{"compound": "a-Si₂N₂O", "system": "reaction Si-O + H2S → Si-SH + H-O of one molecule with one Si-O bond, one representative site, d(Si–O) = 1.64 Å, ∠Si–O–Si = 133°, attacked Si bound to 1 O + 3 N, leaving O to 2 Si", "method": "transition-state theory on r2SCAN+rVV10", "remark": "not checked against measurements; a learned potential made the glass; other bonds change too; may be several orders of magnitude too high; the attacked bond doesn't fully break; no tunnelling or back reaction", "log10 of the number of reactions per bond per second at 25 °C when equilibrated with the gas at 1 bar": -61.1}
{"compound": "a-La₂Si₂O₇", "system": "reaction Si-O + H2 → Si-H + H-O of one molecule with one Si-O bond, at a representative 1.61 Å Si–O bond, with the attacked Si coordinated by 4 O, and the leaving O by 1 Si and 2 La at 95° and 139° to that bond", "method": "transition-state theory on r2SCAN+rVV10", "remark": "not checked against measurements; a learned potential made the glass; other bonds change too; may be several orders of magnitude too high; the search is unsure in glasses with a metal; the attacked bond doesn't fully break; no tunnelling or back reaction", "log10 of the number of reactions per bond per second at 25 °C when equilibrated with the gas at 1 bar": -38.0}
{"compound": "amorphous WO3", "system": "reaction W-O + H2O → W-OH + H-O of one molecule with one W-O bond, at one 1.83 Å bond picked as typical, with the attacked W bonded to 6 O, and the leaving O to 2 W at an angle of 112° to the bond", "method": "transition-state theory on r2SCAN+rVV10", "remark": "not checked against measurements; a learned potential made the glass; other bonds change too; its cells are open ones, with large voids; the search is unsure in glasses with a metal; the attacked bond doesn't fully break; no tunnelling or back reaction", "log10 of the number of reactions per bond per second at 400 °C when equilibrated with the gas at 1 bar": 1.2, "log10 of the number of reactions per bond per second at 900 °C when equilibrated with the gas at 1 bar": 3.3}